crystal  case  method  Si–O distance to the leaving group [Å]  imaginary frequency magnitude [cm-1]
second transition state in the aqueous cleavage of the Si-O bond of Si-OH at a corner of the cube Si8O12, whose other corners bear H (a cluster model of SiO2) by F⁻  3 further explicit waters, etchant at 1 mol/L, associative path; at this point: Si-O breaks  B3LYP-D4/C-PCM  2.732  91
the second transition state in the aqueous cleavage of the Si-O bond of Si(OH)3-OC(O)CH3 (a cluster model of deposited SiO2) by F⁻  3 further explicit waters, etchant at 1 mol/L, associative path; at this point: Si-O breaks  B3LYP-D4/C-PCM  2.253  141